First-principles data

Formula & Space group & Functional & Result \\
\hline
tetragonal CaLa5Se8 & #82 & r2SCAN+rVV10 & cell volume per atom 26 Å^3/atom \\
monoclinic LiSrHoSe3 & #12 & r2SCAN+rVV10 & 5d orbital population per Ho atom (occupied states) 1.9; 4p orbital population per Se atom (occupied states) 5.1; selenium 4p band centre (filled states only, valence band top at zero) -1.83 eV \\
cubic Ru2ZnGe & #225 & r²SCAN & Ru magnetic moment 0.19 μB \\
tetragonal Fe5Ni2Pt & #139 & r²SCAN & interband ε2 at 0.5 eV 61; interband ε2 at 0.75 eV 26; interband ε2 at 1 eV 23; interband ε2 at 1.25 eV 26; interband ε2 at 1.5 eV 24; interband ε2 at 2 eV 24 \\
tetragonal Hf2TiPt & #123 & r²SCAN & N(EF) 0.57 per eV per atom \\
NaVO(PO4) & Pnma & r2SCAN+U & m*h,b 7.7 mₑ; mh* along c 39 mₑ \\
triclinic HgGa2Se3S & #1 & HSE06 & calculated band-gap energy 2.0 eV \\
tetragonal Y5Rh4Pd & #123 & r²SCAN & bulk modulus 112 GPa \\
Mg4NiPt5 & P4/mmm & r²SCAN & volume magnetization μ0M 0.10 T; electron spin polarisation at εF -49 % \\
monoclinic NaCoZr2F11 & #12 & r2SCAN+U & average QTAIM atomic volume of Na 8.3 Å^3; average QTAIM atomic volume of Co 9.4 Å^3; average QTAIM atomic volume of Zr 9.5 Å^3; average QTAIM atomic volume of F 15.8 Å^3 \\
monoclinic CaAlPaO5 & #15 & r²SCAN & electron band mass 36.00 mₑ \\
orthorhombic Ti2Rh3Ir3 & #47 & r²SCAN & calculated band gap with SOC 0.00 eV \\